Simulation summary

* SrAl2H2 in P-3m1, at the r2SCAN equilibrium geometry: r2SCAN + Boltzmann transport with a constant relaxation time (remark: this method missed its lab check on Hall coefficients for a constant mean free path; the mean Hall coefficient's sign depends on the scattering that is assumed) ordinary Hall coefficient for B ∥ a and ω_cτ ≪ 1 at 295 K (R_H < 0 for electrons) -56.1 ×10⁻¹⁰ m³/C, ordinary Hall coefficient R_0 in the low-field limit (T = 295 K, H ∥ c, negative for electrons) 126 ×10⁻¹⁰ m³/C, low-field ordinary Hall constant at 295 K, averaged over field directions (positive if hole-like) 4.74 ×10⁻¹⁰ m³/C
* CaAu5 in F-43m, r2SCAN structure: LAK + Boltzmann transport with a constant mean free path (remark: the same calculation in r2SCAN missed its lab check) initial slope dρ_H/dB of the ordinary Hall resistivity at 295 K (negative if electron-like) -0.798 ×10⁻¹⁰ m³/C